DFT results

compound & space group & case & theory & lattice constant a [Å] & lattice constant c [Å] & density [g/cm³] & mean distance to the nearest neighbour [Å] & shortest distance from In to its first shell of neighbours [Å] & longest distance from In to its first shell of neighbours [Å] \\
\hline
Sc4InN5 & R-3m & -1% biaxial strain in the (0001) plane & PBE & 3.198 & 39.46 & 5.197 & 2.256 & 2.317 & 2.317 \\